Computed values

formula  case  theory  remark  relative energy ΔE (vs. monoclinic film) [meV per formula unit]
La-doped antipolar orthorhombic Pbca HfO₂ with 12.5% La on the cation sites and 3.12% charge-compensating O vacancies on the O sites  epitaxial constraint: polar phase (111), biaxial strain +2%, orientation of lowest energy for this phase, 1 SQS, Hf₂₈La₄O₆₂  r²SCAN+rVV10  not checked against measurements  -20.3
polar orthorhombic HfO₂ (space group Pca2_1) with 6.25% of the cations replaced by Al and 6.25% by Ta  epitaxial constraint: polar phase (001), biaxial strain +2%, orientation of lowest energy for this phase, 1 SQS, Hf₂₈Al₂Ta₂O₆₄  HSE06 on r²SCAN+rVV10 geometries  not checked against measurements  77.0
polar orthorhombic HfO₂ (space group Pca2_1) with 6.25% of the cations replaced by Al and 6.25% by Nb  epitaxial constraint: polar phase (001), biaxial strain +2%, orientation of lowest energy for this phase, 1 SQS, Hf₂₈Al₂Nb₂O₆₄  r2SCAN  not checked against measurements  71.0
tetragonal P42/nmc ZrO₂ with Ga substituting 12.5% of the cation sites and charge-compensating vacancies on 3.12% of the O sites  epitaxial constraint: polar phase (001), biaxial strain -2%, orientation of lowest energy for this phase, 1 SQS, Zr₂₈Ga₄O₆₂  r2SCAN  the same calculation in r2SCAN+rVV10 missed its lab check; the tetragonal cell is distorted, and is tetragonal only on average  6.3
tetragonal P42/nmc ZrO₂ with Mg substituting 6.25% of the cation sites and charge-compensating vacancies on 3.12% of the O sites  epitaxial constraint: polar phase (001), biaxial strain -2%, orientation of lowest energy for this phase, 1 SQS, Zr₃₀Mg₂O₆₂  PBEsol  the same calculation in r2SCAN+rVV10 missed its lab check  13.3
polar o-ZrO₂ with 12.5% of the cations replaced by Gd and 3.12% of the O sites left vacant as compensation  epitaxial constraint: polar phase (001), biaxial strain -2%, orientation of lowest energy for this phase, 1 SQS, Zr₂₈Gd₄O₆₂  HSE06 on r²SCAN+rVV10 geometries  not checked against measurements  12.2